zinc-blende GaP (F-43m); GFN1-xTB (tight binding); Vickers hardness predicted by an empirical model 5.972 GPa; aggregate compressional wave velocity V_P 5.718 km/s; aggregate shear-wave velocity V_S 3.264 km/s; Debye temperature (elastic) 382.4 K [measured: Vickers hardness 940 kgf/mm², or 9.22 GPa (sphalerite, 50 g load, square pyramid), longitudinal speed of sound 6.32 km/s (298 K), transverse speed of sound 3.75 km/s, Debye temperature 456 K (zincblende)]
In4PN3 (P-43m); DFT (r2SCAN); Vickers hardness predicted by an empirical model 6.772 GPa; aggregate compressional wave velocity V_P 5.287 km/s; aggregate shear-wave velocity V_S 2.691 km/s; Debye temperature (elastic) 343.6 K
ordered Sn0.125Si0.875 (P-43m); MACE-MPA-0 (machine-learned potential); Vickers hardness predicted by an empirical model 5.977 GPa; aggregate compressional wave velocity V_P 6.746 km/s; aggregate shear-wave velocity V_S 3.666 km/s; Debye temperature (elastic) 433.1 K
gallium antimonide GaSb; DFT (PBE); Vickers hardness predicted by an empirical model 4.419 GPa; aggregate compressional wave velocity V_P 4.002 km/s; aggregate shear-wave velocity V_S 2.347 km/s; Debye temperature (elastic) 249.5 K [measured: microindentation hardness 469 kgf/mm², or 4.6 GPa, longitudinal speed of sound 4.26 km/s (298 K), transverse speed of sound 2.52 km/s, Debye temperature 266 K (zincblende, 300 K)]
α-Sn (Fd-3m); DFT (PBE); Vickers hardness predicted by an empirical model 3.095 GPa; aggregate compressional wave velocity V_P 3.433 km/s; aggregate shear-wave velocity V_S 1.957 km/s; Debye temperature (elastic) 194.6 K [measured: Debye temperature 210 K (gray); Sn (I41/amd): Vickers hardness 5 kgf/mm², transverse speed of sound 1.67 km/s (293 K, isotropic solid); Sn (phase not stated): longitudinal speed of sound 3.32 km/s (bulk (plate) velocity)]
Ga4N3P (P-43m); DFT (r2SCAN); Vickers hardness predicted by an empirical model 13.44 GPa; aggregate compressional wave velocity V_P 7.052 km/s; aggregate shear-wave velocity V_S 4.036 km/s; Debye temperature (elastic) 562.5 K
indium antimonide InSb; PBE+D3(BJ); Vickers hardness predicted by an empirical model 3.033 GPa; aggregate compressional wave velocity V_P 3.504 km/s; aggregate shear-wave velocity V_S 1.882 km/s; Debye temperature (elastic) 191.9 K [measured: microindentation hardness 225 kgf/mm² (zinc blende, 20 g load, PMT-3 microhardness tester), longitudinal speed of sound 3.4 km/s, transverse speed of sound 1.91 km/s (293 K), Debye temperature 203 K (zincblende, 300 K)]
Ge; GFN1-xTB (tight binding); Vickers hardness predicted by an empirical model 4.947 GPa; aggregate compressional wave velocity V_P 4.782 km/s; aggregate shear-wave velocity V_S 2.574 km/s; Debye temperature (elastic) 295.0 K [measured: Vickers hardness 780 kgf/mm², or 7.65 GPa (diamond), longitudinal speed of sound 5.41 km/s, transverse speed of sound 3.26 km/s, Debye temperature 366 K (calorimetric, low-temperature limit)]
ordered Sn0.75Si0.25C (P-43m); SevenNet-l3i5 (machine-learned potential); Vickers hardness predicted by an empirical model 11.86 GPa; aggregate compressional wave velocity V_P 6.240 km/s; aggregate shear-wave velocity V_S 3.589 km/s; Debye temperature (elastic) 484.2 K
gallium arsenide GaAs; GFN1-xTB (tight binding); Vickers hardness predicted by an empirical model 4.478 GPa; aggregate compressional wave velocity V_P 4.377 km/s; aggregate shear-wave velocity V_S 2.439 km/s; Debye temperature (elastic) 279.9 K [measured: Knoop hardness 750 kgf/mm² (cubic, 298 K), longitudinal speed of sound 5.15 km/s (acoustic velocity for backward Brillouin scattering), transverse speed of sound 3.35 km/s (300 K), Debye temperature 344 K (cubic)]
Si; PET-OMAD-S (machine-learned potential); Vickers hardness predicted by an empirical model 7.661 GPa; aggregate compressional wave velocity V_P 8.177 km/s; aggregate shear-wave velocity V_S 4.671 km/s; Debye temperature (elastic) 568.8 K [measured: microindentation hardness 1150 kgf/mm², longitudinal speed of sound 8.98 km/s (cubic, 0 K), transverse speed of sound 5.3 km/s (cubic), Debye temperature 645 K (diamond, 300 K)]
In4As3N (P-43m); MACE-MPA-0 (machine-learned potential); Vickers hardness predicted by an empirical model 2.738 GPa; aggregate compressional wave velocity V_P 3.844 km/s; aggregate shear-wave velocity V_S 1.783 km/s; Debye temperature (elastic) 203.4 K
In3BP4 (P-43m); GFN1-xTB (tight binding); Vickers hardness predicted by an empirical model 3.924 GPa; aggregate compressional wave velocity V_P 5.061 km/s; aggregate shear-wave velocity V_S 2.418 km/s; Debye temperature (elastic) 287.3 K
ordered In0.75Ga0.25As (P-43m); DFT (PBE) (remark: doubtful: the k-mesh, or the interpolation on it, may be too coarse); Vickers hardness predicted by an empirical model 3.149 GPa; aggregate compressional wave velocity V_P 3.868 km/s; aggregate shear-wave velocity V_S 1.989 km/s; Debye temperature (elastic) 218.1 K
indium phosphide InP; PET-OMat-S+D3(BJ) (machine-learned potential); Vickers hardness predicted by an empirical model 4.536 GPa; aggregate compressional wave velocity V_P 4.685 km/s; aggregate shear-wave velocity V_S 2.519 km/s; Debye temperature (elastic) 284.2 K [measured: microindentation hardness 430 kgf/mm² (zinc blende, 20 g load, PMT-3 microhardness tester), longitudinal speed of sound 5.13 km/s (zincblende, 300 K), transverse speed of sound 3.08 km/s, Debye temperature 321 K (zincblende, 0 K)]
cubic InN; optB86b-vdW; Vickers hardness predicted by an empirical model 7.529 GPa; aggregate compressional wave velocity V_P 5.359 km/s; aggregate shear-wave velocity V_S 2.716 km/s; Debye temperature (elastic) 361.0 K [measured: InN (P63mc): Vickers hardness 11.2 GPa, Debye temperature 660 K (298 K)]
luzonite AlGa3As4 (P-43m); GFN1-xTB (tight binding); Vickers hardness predicted by an empirical model 3.754 GPa; aggregate compressional wave velocity V_P 4.140 km/s; aggregate shear-wave velocity V_S 2.286 km/s; Debye temperature (elastic) 265.2 K
Ge5C3 (P-43m); BLYP; Vickers hardness predicted by an empirical model 13.60 GPa; aggregate compressional wave velocity V_P 6.472 km/s; aggregate shear-wave velocity V_S 4.152 km/s; Debye temperature (elastic) 540.5 K
ordered Ge2.5Si0.5N4 (F-43m); SevenNet-0+D3(BJ) (machine-learned potential); Vickers hardness predicted by an empirical model 21.10 GPa; aggregate compressional wave velocity V_P 8.540 km/s; aggregate shear-wave velocity V_S 4.779 km/s; Debye temperature (elastic) 741.2 K
ordered In0.75Ga0.25Sb (P-43m); DFT (PBE) (remark: doubtful); Vickers hardness predicted by an empirical model 2.673 GPa; aggregate compressional wave velocity V_P 3.428 km/s; aggregate shear-wave velocity V_S 1.828 km/s; Debye temperature (elastic) 185.3 K
zinc-blende Si0.5Ge0.5 (F-43m); PET-OMAD-S (machine-learned potential); Vickers hardness predicted by an empirical model 6.993 GPa; aggregate compressional wave velocity V_P 5.922 km/s; aggregate shear-wave velocity V_S 3.427 km/s; Debye temperature (elastic) 409.1 K